| formula | system | method | remark | result |
|---|---|---|---|---|
| hydrogen-terminated silicon (110) with one Si-H bond per top-layer atom | etch step (*Si)(*SiH)2SiH + H2(g) → (*Si)(*SiH)SiH2 + *SiH2 (H2 breaking the Si-Si chain bond), in-plane cell area of 1.25 nm² | transition-state theory on r2SCAN+rVV10 | this method missed its lab check on barriers | log10 of the rate of passage through the TS in s⁻¹ per free site from the gas-phase reactant at 1 Torr and 25 °C -43.7; log10 of the rate of passage through the TS in s⁻¹ per free site from the gas-phase reactant at 1 Torr and 250 °C -23.1; log10 of the rate of passage through the TS in s⁻¹ per free site from the gas-phase reactant at 1 Torr and 600 °C -12.1 |
| amorphous SiO2 with a surface OH density of 4.1 nm⁻² | etch step (*O)2SiF2 + CF2(g) → (*O)SiF2-CF2-*O (CF2 inserting into the Si-O back bond; once the site has reacted with 1 HF), site starting with two Si–F bonds (1.57, 1.58 Å) and two Si–O bonds (1.59, 1.61 Å) on one Si, rupture of the 1.61 Å bond, 1.45 nm² per cell | transition-state theory on HSE06-D3(BJ)//r2SCAN+rVV10 with a ωB97M-V cluster correction | r2SCAN+rVV10 missed its lab check on barriers; one patch of a glass that a learned potential made; one site of one small amorphous model; the surface is metastable, as it has a lower form | log10 of the rate of passage through the TS in s⁻¹ per free site from the gas-phase reactant at 1 Torr and 25 °C -9.0; log10 of the rate of passage through the TS in s⁻¹ per free site from the gas-phase reactant at 1 Torr and 250 °C -4.8; log10 of the rate of passage through the TS in s⁻¹ per free site from the gas-phase reactant at 1 Torr and 600 °C -2.4; log₁₀ of the surface reaction rate constant k (s⁻¹) from the adsorbed state at 25 °C -3.2; log₁₀ of the surface reaction rate constant k (s⁻¹) from the adsorbed state at 250 °C 3.0; log₁₀ of the surface reaction rate constant k (s⁻¹) from the adsorbed state at 600 °C 6.3 |